Task: estimate the HSE06 result for AgCuO in P2₁/m.
Answer: calculated direct gap E_g,dir 1.630 eV